{"formula": "β-Si3N4(0001) with 6.0 OH and 6.0 NH per nm²", "case": "etch step (*N)2(*NH)SiF + HF(g) → (*N)2SiF2···*NH2 (HF adding across the Si-N back bond (to *NH)), 1.50 nm² cell", "xc": "r2SCAN+rVV10", "remark": "this method missed its lab check on barriers; the surface is metastable, as it has a lower form", "reaction barrier measured from the adsorbed initial state [eV]": 1.27}
{"formula": "monoclinic ZrO₂", "case": "(Nb(Zr) + N(O)) complex, charge state +1, total spin 1/2, O site with CN = 3 (avg. O–Zr 2.09 Å), point group ≈ C1", "xc": "DFT-HSE06", "remark": "this charge is never the stable one", "summed spin population Σρ(N) [electrons]": 0.84, "summed spin population Σρ(Nb) [electrons]": -0.02, "summed spin population Σρ(O) [electrons]": 0.19, "summed spin population Σρ(Zr) [electrons]": -0.01}
{"formula": "Fe(001)/P4mm-KNbO₃(001)/Fe(001) junction in short circuit", "case": "abrupt interfaces, bcc Fe metal strained to match a single-domain, NbO₂-terminated film of 17 cation planes", "xc": "LDA on r2SCAN+rVV10 geometries", "remark": "not checked against measurements; sensitive to the k-mesh; carriers spilled into the film in r2SCAN+rVV10, so barriers and fields reflect a pinned band edge, not the interface", "internal electric field along the film normal (positive along the polarization) [MV/cm]": -1.9}
{"formula": "α-Al2O3", "sg": "R-3c", "case": "Ge on Al's site next to Mg on Al's site, charge +1, spin 1/2, about C1 symmetry, nucleus: Al with 6 O at 1.83 to 2.01 Å, 1.85 Å from the atom with the most spin", "xc": "DD-PBE0 on HSE06 geometries", "remark": "HSE06, which gave the structure, may spread the hole too far; the isotropic part lacks core polarization", "²⁷Al Fermi contact coupling A_iso [MHz]": -22.7, "axial part b of the aluminum-27 hyperfine interaction (A∥ = A_iso + 2b) [MHz]": 1.11}
{"formula": "wurtzite GaN", "sg": "P6₃mc, hexagonal", "case": "(S(N) + Cd(Ga)) complex, charge +1, spin 1/2, about C1 symmetry, nucleus: Cd with 3 N at 2.10 to 2.21 Å and 1 S at 2.40 Å, part of the defect, 2.21 Å from the atom with the most spin", "xc": "r2SCAN on HSE06 geometries", "spin-up minus spin-down electron count in the atom's Voronoi cell [electrons]": 0.028}
{"formula": "Si₂Cl₆ adsorbate on the clean (111) surface of nickel", "case": "coverage 1.20 × 10¹⁴ cm⁻², molecular state", "xc": "r2SCAN+rVV10", "remark": "at best metastable, as a reacted form is lower in r2SCAN+rVV10", "Q_Bader(adsorbate), net [e]": -0.07, "ΔΦ_ads [eV]": -0.73, "adsorbate magnetic moment, Hirshfeld spin analysis, magnitude [μ_B]": 0.02}
{"formula": "β-Ga₂O₃", "case": "(N(O) + Ge(Ga)) complex, charge +1, spin 1/2, on the Ga site with 4 O at a mean 1.84 Å and the O site with 3 Ga at a mean 1.87 Å, about C1 symmetry, nucleus: Ga with 4 O at 1.83 to 1.86 Å, 3.42 Å from the atom with the most spin", "xc": "DFT-HSE06", "remark": "the sign means little, as η is near 1", "nuclear quadrupole coupling constant (NQCC) of gallium-69 [MHz]": -16.4, "asymmetry parameter of the electric-field-gradient (EFG) tensor": 0.98}
{"formula": "Ho-doped polar orthorhombic ZrO₂ (Pca2₁) with Ho on 18.8% of cation sites and charge-compensating vacancies on 4.69% of O sites", "case": "fully relaxed (zero stress), one Zr₂₆Ho₆O₆₁ SQS realization, single ferroelectric domain, Voigt axes 1 ∥ long lattice vector and 3 ∥ P counted from fluorite", "xc": "r2SCAN+rVV10", "remark": "the polar phase is strongly distorted; a more distorted form of the stress-free polar phase is lower", "e33 (clamped-ion) [C/m²]": 0.41, "e33, ionic part [C/m²]": -0.50, "clamped-ion component C33 of the elastic tensor [GPa]": 422}
{"formula": "amorphous In2O3", "case": "In atom (bonded to 6 O at 2.13 to 2.28 Å), defect-free, quenched sample 6", "xc": "DFT-r2SCAN", "remark": "such values missed their lab check, which had only other elements; a learned potential made the glass", "quadrupole coupling constant C_Q of ¹¹⁵In [MHz]": 133, "EFG tensor asymmetry": 0.27}
{"formula": "amorphous In-Ga-Zn oxide (In:Ga:Zn = 4:2:3)", "case": "O atom (bonded to 2 In, 1 Ga and 1 Zn; 2.73 Å from the defect) at an O vacancy holding one H (charge -1; as H on metal; the missing O was bonded to 1 In, 1 Ga and 2 Zn; nearest metals Ga at 1.7 Å, Zn at 1.9 Å, Zn at 1.9 Å, In at 2.6 Å and Ga at 3.2 Å)", "xc": "HSE06 on r2SCAN geometries", "remark": "such values missed their lab check; a learned potential made the glass; metals trap two of the electrons, and in HSE06 such forms are almost never as stable as charge +1; the sign means little, as η is near 1", "¹⁷O quadrupole coupling constant (C_Q) [MHz]": 2.84}
{"formula": "reaction AlI3* → AlI2* + I* on Al-terminated γ-TiAl(110) precovered with 4.4 N(CH3)2 per nm²", "case": "slab cell with a surface area of 1.37 nm²", "xc": "rev-vdW-DF2", "remark": "this method missed its lab check on clean surfaces' barriers; the saddle has no imaginary mode on a rigid slab; the layer rearranges into a higher form than its reference, and a lower one may exist; any barrier to entering the layer is left out", "energy of the activated complex relative to the reactant in the gas phase [eV]": 0.25}
{"formula": "amorphous mixed oxide of indium, gallium and zinc in the atomic proportions 2:3:1", "case": "Ga atom (bonded to 4 O at 1.83 to 1.88 Å) (the lower in coupling of 2 such), melt-quench model no. 5, without defects", "xc": "HSE06 on r2SCAN geometries", "remark": "such values missed their lab check; a learned potential made the glass", "C_Q(⁷¹Ga) [MHz]": -15.5}
{"formula": "InAl₃P₄", "sg": "P4̄3m, cubic", "case": "Nb(In) defect, atomically ordered alloy", "xc": "DD-RSH-CAM", "remark": "less sure for a partly filled d or f shell", "trap level Et − Ev (2+/+) [eV]": 0.37, "trap depth Ec − Et (2+/+) [eV]": 2.18, "trap level Et − Ev (+/0) [eV]": 0.96, "trap depth Ec − Et (+/0) [eV]": 1.59}
{"formula": "W2C", "sg": "P-31m", "case": "dissolved Pd, rich limits set by the pure elements or spontaneous vacancies, ignoring other compounds", "xc": "optB86b-vdW on r2SCAN geometries", "remark": "the same calculation in r2SCAN missed its lab check", "equilibrium activation energy for diffusion by the W vacancy mechanism, relative to its most stable site (W-rich limit) [eV]": 4.37, "equilibrium Ea for W-vacancy-assisted diffusion from the ground-state site, C-rich [eV]": 4.29}
{"formula": "wurtzite ZnO", "case": "Niᵢ defect, q = +2, 2 unpaired spins", "xc": "DFT-PBEsol", "Ni–O interatomic distance (3 closest O neighbours) [Å]": 2.04, "Ni–O bond-stretching force constant (3 nearest O neighbours) [eV/Å²]": 4.1, "d(Ni–O) for the 4th–6th nearest O atoms [Å]": 2.29, "Ni–O stretching force constant for the 4th to 6th nearest O atoms [eV/Å²]": -0.2, "Ni–Zn interatomic distance (3 closest Zn neighbours) [Å]": 2.37, "Ni–Zn bond-stretching force constant (3 nearest Zn neighbours) [eV/Å²]": 6.3}
{"formula": "2H-AlN", "case": "(Si(Al) + Hf(Al)) complex, charge +1, spin 1/2, about C1 symmetry, nucleus: Al with 4 N at 1.87 to 1.95 Å, 3.26 Å from the atom with the most spin", "xc": "r2SCAN on HSE06 geometries", "remark": "sensitive to the k-mesh", "²⁷Al quadrupolar coupling constant [MHz]": 4.01, "spin-up minus spin-down electron count in the atom's Voronoi cell [electrons]": 0.009}
{"formula": "hexagonal La2O3", "sg": "P-3m1", "case": "Zn on La's site, charge 0, spin 1/2, about Cs symmetry, nucleus: La with 7 O at 2.31 to 2.70 Å, 2.7 Å from the atom with the most spin", "xc": "PBEsol on HSE06 geometries", "remark": "a lower, rearranged state exists; the isotropic part lacks core polarization", "isotropic part of the ¹³⁹La hyperfine tensor [MHz]": -20.9, "¹³⁹La dipolar hyperfine term A_dip (A∥ = A_iso + 2A_dip) [MHz]": 20.9}
{"formula": "polar orthorhombic (Pca21) Hf0.5Zr0.5O2 with Sr on 6.25% of the cation sites and compensating vacancies on 3.12% of the O sites", "case": "(001) film at -2% biaxial strain, one quasi-random Hf15Zr15Sr2O62 cell, uniform polarization reversal with the polar and spacer layers swapping roles", "xc": "HSE06 on r2SCAN+rVV10 geometries", "remark": "not checked against measurements", "barrier height for polarization switching [meV per formula unit]": 66.8}
{"formula": "Ru₂Al₃", "sg": "I4/mmm, tetragonal", "case": "chromium diffusion via vacancies, on the Ru sublattice, in a pair with one Ru vacancy", "xc": "DFT-r2SCAN", "remark": "not checked against measurements; an upper bound; activation energies built on it missed their lab check", "migration energy in the (001) plane [eV]": 3.11, "Em (3D), upper bound [eV]": 6.78, "maximum saddle-point energy of the dopant-moving jumps, with the lowest dopant–vacancy pair as zero [eV]": 2.73}
{"formula": "otherwise bare Ge(001)-(2×1)", "case": "reaction SiHCl2* → SiCl2* + H* (decomposition of an adsorbed fragment; the group's H moves to a surface Ge atom that is bonded to its site, and its Si atom bonds to a surface Ge atom that is bonded to its site) at neighbouring atoms of two dimers in one row (Ge-SiHCl2 and Ge-H), in-plane supercell area 2.56 nm²", "xc": "r2SCAN+rVV10", "remark": "not checked against measurements; the reference surface relaxed to a lower form", "energy change of the reaction [eV]": 0.15, "reaction energy to the product at the most stable site found [eV]": -0.25}
{"formula": "3R-MoS2", "sg": "R3m", "case": "interstitial Au", "xc": "r2SCAN+rVV10 with HSE06 band edges", "remark": "a lower state may be missing; a further charge may be stable", "maximum stable charge state, q_max [e]": 1, "lowest charge state that is stable [e]": 0.00}
{"formula": "Ru(0001), with a quarter layer of O in hcp hollows (2×2)", "case": "C atom (bonded to 2 H and 2 C) of intact adsorbed Si(nPr)(OMe)3, coverage 0.57 per nm²", "xc": "RPBE ΔSCF on r2SCAN+rVV10 geometries", "remark": "its lab check passed, but had no case like this", "EB(C 1s) (EF = 0, calibrated to one experimental line) [eV]": 284.68}
{"formula": "NbP", "sg": "I4₁md, tetragonal", "case": "free-standing (100) slab, 0.67 nm thick,, 4-atomic-layer slab, ordered N adsorption on the top side at a coverage of 2.6 × 10¹⁴ atoms/cm²", "xc": "DFT-r2SCAN", "remark": "magnetic here, unlike the bulk, perhaps spuriously; functionals differ widely on its moments", "largest local magnetic moment on any atom [μ_B]": 0.36, "min. on-site moment μ_min (negative if antiparallel to μ_max) [μ_B]": -0.10, "sum of local magnetic moments per 17-atom cell [μ_B]": 0.33}
{"formula": "an O vacancy near the interface of orthorhombic HfO2(100) on amorphous SiO2", "case": "0.6 Å into the amorphous SiO2 from interface 1, at a site bonded to 1 Hf + 1 Si", "xc": "DFT-HSE06", "remark": "one site in one model; a metastable level; the carrier is trapped on other atoms nearby; not converged with the cell's size; this method missed its lab check; includes rebonding", "vertical level for charge -1 → -2 above the VBM of orthorhombic HfO₂ [eV]": 6.14, "reorganisation energy released in charge state -2 after vertical charge transition from -1 [eV]": 0.98, "vertical level for charge -2 → -1 above the VBM of orthorhombic HfO₂ [eV]": 2.82, "reorganisation energy released in charge state -1 after vertical charge transition from -2 [eV]": 2.34, "ΔQ = (Σ mi ΔR_i²)^½ between charge states -1 and -2 [amu^½ Å]": 13.2}
{"formula": "amorphous In-Ga-Zn oxide (In:Ga:Zn = 2:1:3)", "case": "Zn atom (bonded to 4 O; to 5 O without the defect; 2.74 Å from the defect) at interstitial H (charge -1; as a hydroxyl; nearest metals Ga at 2.3 Å, In at 2.7 Å, Zn at 2.7 Å, In at 2.9 Å and In at 3.0 Å)", "xc": "HSE06 on r2SCAN geometries", "remark": "such values missed their lab check; a learned potential made the glass; the structure isn't a minimum in HSE06; it may ionize in a larger cell; metals trap two of the electrons, and in HSE06 such forms are almost never as stable as charge +1", "⁶⁷Zn NMR quadrupolar coupling parameter C_Q [MHz]": -8.4}
{"formula": "4H-SiC", "case": "(Sc(Si) + B(Si)) complex, 4H polytype, 0 charge state, Si site with 4 C neighbors at 1.88–1.89 Å", "xc": "DFT-r2SCAN", "remark": "such values missed their lab check", "initial-state chemical shift of the silicon 2p binding energy, referenced to the perfect lattice, for the atom with the higher value of 2 distinct kinds lying 2.7 Å from the centre of the defect [eV]": 0.28, "initial-state Si 2p core-level shift ΔEB with respect to the perfect crystal for the atom at 2.8 Å from the defect centre [eV]": 0.26, "initial-state C 1s core-level shift ΔEB with respect to the perfect crystal for the atom at 2.8 Å from the defect centre [eV]": 1.80, "initial-state C 1s core-level shift ΔEB with respect to the perfect crystal for the atom at 3.4 Å from the defect centre [eV]": 0.57, "initial-state C 1s core-level shift ΔEB with respect to the perfect crystal for the atom at 3.5 Å from the defect centre [eV]": -0.88, "initial-state Si 2p core-level shift ΔEB with respect to the perfect crystal for the atom at 3.9 Å from the defect centre [eV]": -0.05}
{"formula": "amorphous In-Ga-Zn oxide (In:Ga:Zn = 3:1:1)", "case": "O atom (bonded to 4 In; 3.78 Å from the defect) at an O vacancy with one H 2.9 Å away (charge -1; as H on metal; the missing O was bonded to 2 In, 1 Ga and 1 Zn; the metals nearest to the vacant site are In at 1.4 Å, Ga at 1.7 Å, In at 2.5 Å, Zn at 2.5 Å and In at 3.6 Å)", "xc": "HSE06 on r2SCAN geometries", "remark": "such values missed their lab check; a learned potential made the glass; metals trap two of the electrons, and in HSE06 such forms are almost never as stable as charge +1", "¹⁷O quadrupole coupling constant (C_Q) [MHz]": 2.40}
{"formula": "Rh", "sg": "Fm3̄m, cubic", "case": "(110)[11̄0] shear loading, all other σij = 0", "xc": "DFT-PBEsol", "remark": "not checked against measurements; in r2SCAN an instability sets in before the peak", "shear strain (engineering) at peak stress [%]": 22.9}
{"formula": "step in which adsorbed CH₂CHC and adsorbed O react to give adsorbed CHCHC and adsorbed OH on Pt(111)", "xc": "rev-vdW-DF2", "remark": "this method missed its lab check", "activation energy relative to the separately adsorbed reactants [eV]": 1.36}
{"formula": "additional yttrium atom in the amorphous Ru₄₆W₂₈N₂₆ matrix", "case": "largest interstitial voids as initial sites, relaxed, arithmetic mean over sites", "xc": "DFT-r2SCAN", "remark": "a learned potential made the glass", "QB(Y), relaxed site [e]": 1.81, "volume of the Bader basin of Y at its resting site [Å^3]": 12.6, "magnetic moment on Y at its relaxed site [μ_B]": 0, "relaxed NN distance around Y [Å]": 2.31}
{"formula": "unsupported 8-cation-layer (011) slab cleaved from ferroelectric o-HfO₂ (Pca21)", "case": "polar c axis, 37 Å² surface cell with 3 H₂O adsorbed per face and 1 H⁺ moved from the P+ face to the P− face", "xc": "one-shot HSE06 on r2SCAN+rVV10 orbitals and geometries", "remark": "not checked against measurements; the bare film is only metastable", "H₂O adsorption energy per cell relative to the bare film (negative = favorable) [eV]": -8.370}
{"formula": "the reaction CH3NCH2* → CH3N* + CH2* on Co/Si-terminated CoSi2(110)", "xc": "harmonic transition-state theory on RPBE//rev-vdW-DF2", "log₁₀ of the forward rate constant kf (s⁻¹) at 200 °C": 2.4, "log₁₀ of the forward rate constant kf (s⁻¹) at 300 °C": 4.3, "log₁₀ of the forward rate constant kf (s⁻¹) at 400 °C": 5.6, "log10 of the reverse reaction rate per site in s⁻¹ at unit coverages and 300 °C": -2.5, "log₁₀ of the surface reaction probability per collision from the gas phase at 300 °C": -4.0}